Simulation summary

According to DFT-r2SCAN, Ti5ON4 (I4/m) has a ρ_calc of 5.41 g/cm^3, a formation energy with respect to competing phases of 15 meV/atom, an E_coh of 6.64 eV per atom and a DOS(EF) of 0.37 per eV per atom. At the r2SCAN+rVV10 level, AgCdInSe3 (I-42d) shows a ρ_calc of 5.68 g/cm^3, a formation energy with respect to competing phases of 3 meV/atom and an E_coh of 3.11 eV per atom. According to r2SCAN+rVV10, RbScF4 (Cmcm) has a ρ_calc of 3.29 g/cm^3, a formation energy with respect to competing phases of 21 meV/atom and an E_coh of 5.34 eV per atom. At the DFT-r2SCAN level, Y3SiO (Pnma) shows a ρ_calc of 4.96 g/cm^3, a formation energy with respect to competing phases of 76 meV/atom, an E_coh of 5.61 eV per atom and a DOS(EF) of 0.29 per eV per atom. According to DFT-r2SCAN, Ca3Cu2Ge3 (Cmcm) has a ρ_calc of 4.74 g/cm^3, a formation energy with respect to competing phases of 21 meV/atom, an E_coh of 3.77 eV per atom and a DOS(EF) of 0.37 per eV per atom. According to DFT-r2SCAN, Ba2Zn3Si (Cm) has a ρ_calc of 5.31 g/cm^3, a formation energy with respect to competing phases of 52 meV/atom, an E_coh of 2.50 eV per atom and a DOS(EF) of 0.50 per eV per atom. At the DFT-r2SCAN level, Rh2TiSi (I4/mmm) shows a ρ_calc of 8.61 g/cm^3, a formation energy with respect to competing phases of 18 meV/atom, an E_coh of 6.01 eV per atom and a DOS(EF) of 0.29 per eV per atom. At the DFT-r2SCAN level, Ir3Zn (P63/mmc) shows a ρ_calc of 18.92 g/cm^3, a formation energy with respect to competing phases of 191 meV/atom, an E_coh of 5.64 eV per atom and a DOS(EF) of 1.36 per eV per atom. At the DFT-r2SCAN level, RbSr2BiO5 (Immm) shows a ρ_calc of 5.88 g/cm^3, a formation energy with respect to competing phases of -25 meV/atom and an E_coh of 4.41 eV per atom. According to r2SCAN+rVV10, 1T-ZrSe2 (P-3m1) has a ρ_calc of 5.38 g/cm^3, a formation energy with respect to competing phases of -127 meV/atom and an E_coh of 5.36 eV per atom. Measurements on ZrSe2 (P-3m1) find a density of 5.48 g/cm³ (hexagonal) and a cohesive energy of 5.09 eV per atom (heats of formation). At the r2SCAN+U level, GaSbO4 (gallium antimonate) (Cmmm) shows a ρ_calc of 6.56 g/cm^3 and a formation energy with respect to competing phases of -99 meV/atom. In experiments on GaSbO4 (tetragonal, P42/mnm), the density is 6.57 g/cm³. At the DFT-r2SCAN level, Ca2ScPt7P3 (I-4m2) shows a ρ_calc of 11.87 g/cm^3, a formation energy with respect to competing phases of -61 meV/atom, an E_coh of 5.62 eV per atom and a DOS(EF) of 0.29 per eV per atom.